Computed values

Task: estimate the rev-vdW-DF2 result for SrCuGaP2 in I-4m2.
Answer: ΔHf -0.58 eV per atom

Q: What does LDA give for MgSnN2 in R3m (on the lattice of MgGeN2) (remark: doubtful; without LO-TO splitting)?
A: The highest Γ-point phonon frequency is 783 cm⁻¹.